DFT results

Crystal & Space group & System & Functional & Remark & Result \\
\hline
orthorhombic Lu2Te3 & Fddd & neutral v_Lu (site 2 of 2), 40-atom host supercell & r2SCAN+D3(BJ) & - & calculated widest DOS gap near the Fermi level EF 0.936 eV; calculated ε(lowest unoccupied) − ε(highest occupied) 0.000 eV \\
CdIn2SnO6 & R3 & Si substituting for In (site 1 of 2), 1 in 6 & r2SCAN+SOC & - & calculated widest DOS gap near the Fermi level EF 1.326 eV; calculated ε(lowest unoccupied) − ε(highest occupied) 0.000 eV \\
Al2PAs & C222 & Sn substituting for As (site 2 of 2), 1 in 18 & DFT (PBEsol) & doubtful: the moment doesn't fit the electron count, so bands are partly filled on this k-mesh & calculated widest DOS gap near the Fermi level EF 0.670 eV; calculated ε(lowest unoccupied) − ε(highest occupied) 0.000 eV \\
rhombohedral RhScSr3O6 & R-3c & Ir_Rh, sublattice concentration 1/4 & RS-DDH & - & calculated widest DOS gap near the Fermi level EF 4.430 eV; calculated ε(lowest unoccupied) − ε(highest occupied) 4.430 eV \\
trigonal Cd3MgSe4 & P3m1 & Cl_Se (site 1 of 4), sublattice concentration 1/16 & r2SCAN+D4 & - & calculated widest DOS gap near the Fermi level EF 1.301 eV; calculated ε(lowest unoccupied) − ε(highest occupied) 0.000 eV \\
tetragonal Zn2CdMgO4 & I-42m & - & M08-SO & - & calculated widest DOS gap near the Fermi level EF 4.818 eV; calculated ε(lowest unoccupied) − ε(highest occupied) 4.818 eV \\
orthorhombic Sn4GeSi3 & Amm2 & - & mBEEF & - & calculated widest DOS gap near the Fermi level EF 0.249 eV; calculated ε(lowest unoccupied) − ε(highest occupied) 0.249 eV \\
trigonal CrMnCsF6 & P312 & - & TPSSh & - & calculated widest DOS gap near the Fermi level EF 3.628 eV; calculated ε(lowest unoccupied) − ε(highest occupied) 3.628 eV; largest local spin magnetic moment μ_spin 4.635 μB \\
rhombohedral GeSi7 & R3m & neutral Si_Ge (site 1 of 2), 48-atom host supercell & hybrid DFT (HSE06) & - & calculated widest DOS gap near the Fermi level EF 1.133 eV; calculated ε(lowest unoccupied) − ε(highest occupied) 1.133 eV \\
monoclinic Al2Cu2SeTe3 & C2 & I_Te (site 1 of 2), doped with 8.33% iodine & hybrid DFT (HSE06) & - & calculated widest DOS gap near the Fermi level EF 1.761 eV; calculated ε(lowest unoccupied) − ε(highest occupied) 0.000 eV \\
Ni3Se4O10Cl2 & C2/m & - & hybrid DFT (HSE06) & not the ground state & calculated widest DOS gap near the Fermi level EF 4.476 eV; calculated ε(lowest unoccupied) − ε(highest occupied) 4.476 eV; largest local spin magnetic moment μ_spin 1.748 μB \\
CsCu3S2 & P-3m1 & - & DFT (PBEsol) & - & calculated widest DOS gap near the Fermi level EF 1.480 eV; calculated ε(lowest unoccupied) − ε(highest occupied) 1.480 eV \\